Calculated properties

[ωB97M-V/C-PCM//B3LYP-D4 with no outer waters] [VF(H2O)5]²⁺ + F⁻ = [VF2(H2O)4]⁺ + H2O in aqueous solution (remark: the same calculation in ωB97M-V/SMD missed its lab check): log10 of the stability constant at 25 °C = 26.3
[DLPNO-CCSD(T)/CBS//B3LYP-D4 plus ωB97M-V/SMD solvation with no outer waters] aqueous equilibrium [Bi(NH3)3(H2O)3]³⁺ + NH3 + H2O ⇌ [Bi(NH3)4(H2O)4]³⁺ (remark: the same calculation in ωB97M-V/SMD missed its lab check; the method's mean absolute error on like measurements is 9.5 log units): log10 of the stability constant at 25 °C = 1.4
[ωB97M-V/SMD//B3LYP-D4 with 12 explicit outer waters plus a DLPNO-CCSD(T) correction found without them] reaction [Au(H2O)4]³⁺ + C6H5N3 ⇌ [Au(C6H5N3)(H2O)3]³⁺ + H2O in aqueous solution, ligand, in any protonation state: benzotriazole (remark: the same calculation in ωB97M-V/SMD missed its lab check; the method's mean absolute error on like measurements is 2.3 log units): log10 of the stability constant at 25 °C = 8.0
[ωB97M-V/C-PCM//B3LYP-D4 with no outer waters] ligand exchange [Ru(H2O)6]²⁺ + C2H4NO2⁻ ⇄ [Ru(C2H4NO2)(H2O)4]⁺ + 2 H2O in aqueous medium, ligand, in any protonation state: glycinate (remark: the same calculation in ωB97M-V/SMD missed its lab check): log10 of the stability constant at 25 °C = 22.7
[ωB97M-V/SMD//B3LYP-D4 with no outer waters] the aqueous equilibrium [Zr(H2O)8]⁴⁺ + F⁻ ⇌ [ZrF(H2O)7]³⁺ + H2O (remark: this method missed its lab check; the method's mean absolute error on like measurements is 8.1 log units): log10 of the stability constant at 25 °C = 27.4, standard-state reaction Gibbs free energy (25 °C) = -156.3 kJ/mol
[PBE0-D3(BJ)/SMD//B3LYP-D4 with 12 explicit outer waters] reaction [Ga(NH3)2(H2O)4]³⁺ + NH3 ⇌ [Ga(NH3)3(H2O)3]³⁺ + H2O in aqueous solution (remark: the same calculation in ωB97M-V/SMD missed its lab check; the method's mean absolute error on like measurements is 2.2 log units): log10 of the stability constant at 25 °C = 3.7
[LC-ωPBE-D3(BJ)/SMD//B3LYP-D4 with no outer waters] reaction [Co(NH3)3(H2O)3]³⁺ + NH3 ⇌ [Co(NH3)4(H2O)2]³⁺ + H2O in aqueous solution (remark: the same calculation in ωB97M-V/SMD missed its lab check; the method's mean absolute error on like measurements is 8.8 log units; a species may have a lower form): log10 of the stability constant at 25 °C = 10.0
[ωB97M-V/SMD//B3LYP-D4 with 12 explicit outer waters] formation of [Cu(C3H10N2)(H2O)3]²⁺ from [Cu(H2O)6]²⁺ and C3H10N2 with release of 3 H2O in aqueous solution, ligand, in any protonation state: 1,3-diaminopropane (remark: this method missed its lab check; the method's mean absolute error on like measurements is 1.8 log units): log10 of the stability constant at 25 °C = 13.9, standard-state reaction Gibbs free energy (25 °C) = -79.5 kJ/mol
[ωB97M-V/SMD//B3LYP-D4 with 12 explicit outer waters] displacement of 2 H2O from [Ca(H2O)8]²⁺(aq) by C2O4²⁻(aq) to form [Ca(C2O4)(H2O)6](aq), ligand, in any protonation state: oxalate (remark: this method missed its lab check; the method's mean absolute error on like measurements is 1.8 log units): log10 of the stability constant at 25 °C = 5.5, standard-state reaction Gibbs free energy (25 °C) = -31.2 kJ/mol
[PBE0-D3(BJ)/SMD//B3LYP-D4 with no outer waters] formation of [Cu(C2H8N2)(H2O)3]²⁺ from [Cu(H2O)6]²⁺ and C2H8N2 with release of 3 H2O in aqueous solution, ligand, in any protonation state: ethylenediamine (remark: the same calculation in ωB97M-V/SMD missed its lab check; the method's mean absolute error on like measurements is 8.8 log units): log10 of the stability constant at 25 °C = 20.2
[r²SCAN-D4/SMD//B3LYP-D4 with 12 explicit outer waters] [BiCl(H2O)7]²⁺ + Cl⁻ = [BiCl2(H2O)6]⁺ + H2O in aqueous solution (remark: the same calculation in ωB97M-V/SMD missed its lab check; the method's mean absolute error on like measurements is 1.9 log units): log10 of the stability constant at 25 °C = -0.6
[PBE0-D3(BJ)/SMD//B3LYP-D4 with no outer waters] aqueous-phase ligand substitution step [Zn(H2O)6]²⁺ + C3H4N2 ⇄ [Zn(C3H4N2)(H2O)5]²⁺ + H2O, ligand, in any protonation state: imidazole (remark: the same calculation in ωB97M-V/SMD missed its lab check; the method's mean absolute error on like measurements is 8.8 log units): log10 of the stability constant at 25 °C = 3.2